Compound; Space group; lab value; Theory; Result
Tl3VO4(11-20) surface; P63; -; r2SCAN+rVV10; surface energy 0.29 J/m²
Ag2Nb2WO8F2; Aem2; -; r2SCAN+rVV10; net moment 0.00 μB per atom
CuTcO4; P3121; -; r2SCAN+U; bulk modulus 8 GPa
CsScW2O8; P-3m1; -; DFT-r2SCAN; bulk modulus 29 GPa
Pb18PtZr5Ti12O54; Pm; -; DFT-r2SCAN; volume 13.4 Å³ per atom
LaNi3; R-3m; formation enthalpy = -84.1 kJ/mol; r2SCAN+rVV10; energy of formation -0.26 eV per atom
Tl2Si2O7; P41212; -; DFT-r2SCAN; energy of formation -1.94 eV per atom
half-Heusler NbRuSb; -; -; r2SCAN+rVV10; bulk modulus 187 GPa